DFT results

With mBEEF, we obtain for a Rh_W center in WP2 (space group Cmc2_1, orthorhombic) (1 in every 12 substituted) a density of states within about 0.4 eV of the Fermi level of 0.189 states/eV per atom.

With DFT-LDA, we obtain for LaCoC (space group P4_2/mmc, tetragonal) a density of states within about 0.4 eV of the Fermi level of 0.752 states/eV per atom.

Calculations on a v_Ge (q = 0) center in BaInAuGe2 (space group I4mm, tetragonal) (supercell of 25 atoms) with HSE06 hybrid DFT yield a density of states within about 0.4 eV of the Fermi level of 0.355 states/eV per atom.

With DFT (PBEsol), we obtain for Ru6TaMo5Ni4 (space group Fmm2, orthorhombic) a density of states within about 0.4 eV of the Fermi level of 0.862 states/eV per atom and an energy of mixing from Ru3Mo3Ni2 and Ru3Ta3Ni2 in the P4mm structure of -5.436 meV/atom.